Computed values

## C4H5F2NO2 [P21/c], at 1.5 GPa
rVV10 results
calculated min. direct gap: 5.382 eV

## MoNbGe2 [P-6m2], under 5 GPa
r2SCAN meta-GGA results
electronic density of states near the Fermi level (within about 0.2 eV): 1.275 states/eV per atom
average v_F: 2.721 10⁵ m/s

## Ni3AgIn5 [I-4m2]
DFT (PBEsol) results
electronic density of states near the Fermi level (within about 0.2 eV): 0.499 states/eV per atom

## NpPt2Ge2 [I4/mmm]
DFT (PBEsol) results
remark: not the ground state
electronic density of states near the Fermi level (within about 0.2 eV): 1.866 states/eV per atom
spin polarisation near the Fermi level: 53.60 %
maximum atom-resolved spin moment: 3.610 μ_B

## HfNb3O8 [R-3m]
MACE-MPA-0 (machine-learned potential) results
remark: without LO-TO splitting
top zone-centre optical mode: 541 cm⁻¹

## Mg3Sn3Se2Te4 [C2/m]
DFT (PBEsol) results
cell volume per atom: 27 Å³/atom

## AgCu7 [P-6m2]
SevenNet-0 (machine-learned potential) results
remark: without LO-TO splitting
top zone-centre optical mode: 253 cm⁻¹

## CaRuC [P4/nmm], at 4.5 GPa
DFT (PBEsol) results
cell volume per atom: 17 Å³/atom